Q: What does MACE-MPA-0 (machine-learned potential) give for Al3 Co4 Ge1 in #123 (remark: without LO-TO splitting)?
A: The top optical phonon is 375 cm-1.

Task: estimate the rVV10 result for YHBr2 in P63/mmc.
Answer: elastic constant C13 10.04 GPa, elastic constant C33 35.76 GPa, elastic constant C44 7.84 GPa and Poisson's ratio (Hill average) 0.258

Q: What does DFT (PBEsol) give for MgSc2Sn in P4/mmm?
A: The elastic constant C13 is 55.65 GPa, the elastic constant C33 is 96.84 GPa, the elastic constant C44 is 61.80 GPa, the Drude plasma energy (mean over directions) is 3.547 eV, the Drude plasma energy (in the basal plane) is 3.784 eV and the Drude plasma energy (along c) is 3.017 eV.

Task: estimate the DFT (PBEsol) result for Zr3TiAg2Cu2 in I4mm.
Answer: density of states within about 0.4 eV of the Fermi level 0.585 states/eV per atom, shear modulus (Hill average) 50.86 GPa, Young's modulus (Hill average) 134.6 GPa, highest zone-centre vibration of the computed cell 244.0 cm⁻¹, energy of mixing from Ti2AgCu and Zr2AgCu in the P4mm structure 17.37 meV/atom and Poisson's ratio (Hill average) 0.323